monoclinic In₄As₃PS₈Se₈ (C2); r2SCAN; average electron effective mass: 0.83 m0
YPd2Si (P63/mmc), (10-10) surface, 11.0 Å film; HSE06 (remark: doubtful); DOS within ~0.2 eV of EF: 0.406 states/eV per atom
tetragonal intermetallic MgCd₂Y₄Ag (I4mm); SG4 (remark: doubtful: it includes the strain energy of another functional's geometry); enthalpy of formation: -0.28 eV/atom
tetragonal intermetallic Fe₂ZnAl (100) (I4̄m2), 5.4 Å thick film; r2SCAN; vacuum work function: 4.42 eV
neodymium monotelluride, (001)-oriented film, ca. 10 Å thick, outermost neodymium exchanged for manganese; r2SCAN; spin polarization ratio near the Fermi energy: 61.53 %; highest spin moment of any atom: 4.605 μB
cubic intermetallic MgZrCo₂ (110) (Fm3̄m), 6.5 Å thick film; PET-OMat-S (machine-learned potential); surface formation energy: 1.76 J/m^2
tetragonal intermetallic Mn₂Fe₃Pt₂Ni₃ (110) (P4mm), 7.3 Å thick film; HSEsol (remark: not the ground state); magnetic moment: 2.15 μB per atom
orthorhombic intermetallic Ca₂AgGa₆Sn (C222), Ca-site Ti, 1 out of 6; r2SCAN; substitution energy: 2.71 eV